Calculated properties

Within WC, K2MoCl6 (Fm-3m, no. 225) is found to have an electronic DOS in a window of about ±0.2 eV centered on the Fermi energy of 0.571 states/eV per atom, a degree of spin polarisation around EF of 100 % and a largest local spin magnetic moment μ_spin of 1.561 Bohr magnetons.